{"compound": "Mg5Se2Te3", "space_group": "R3m", "method": "DFT-r2SCAN", "me* [m_0]": 0.22}
{"compound": "Ga2Al3PAs4", "space_group": "I-4m2", "method": "DFT-PBEsol", "me* [m_0]": 0.14}